DFT-r2SCAN run on NaCaHgBi [No. 216], temperature: 300, carriers: holes, doping: 19 finished: AMSET input high-frequency relative permittivity = 26.8
DFT-HSE06 run on CaHfGe2S6 [R3] finished: theoretical bandgap = 2.3 eV
isotropic Eliashberg theory in PBEsol run on Tc9Ni [Amm2] finished: superconducting Tc within the isotropic approximation to Eliashberg theory = 9.7 K
DFT-r2SCAN run on Sc2Si3O9 [P-1] finished: V/N = 11 Å³/atom